When a Pd-for-Pt substitution (next to 4 Al, 4 Ni and 4 Pt) in monoclinic Pt4Ni3Al2 [C2/m, No. 12] (1 in 16) is calculated with r²SCAN, the electronic DOS in a window of about ±0.4 eV centered on the Fermi energy is 0.964 states/eV per atom.
When tetragonal W2Mo5 (001) [I4/mmm, No. 139] (11.0 Å film) is calculated with GGA-PBEsol, the surface energy γ is 3.58 J/m².
We ran HSE on orthorhombic In4PAs3 (100) [Pmn21, No. 31] (10.7 Å film) and found that its mean distance to the closest neighbouring atom is 2.593 Å, its vertical distance between the film's topmost and bottommost nuclei is 9.159 Å and its minimum distance between any two atoms is 2.512 Å.
We ran PET-OMat-S (machine-learned potential) on a Hf-for-Mg substitution in zinc-blende magnesium selenide [F-43m, No. 216] (1 in 27) and found that its substitutional energy is 2.31 eV.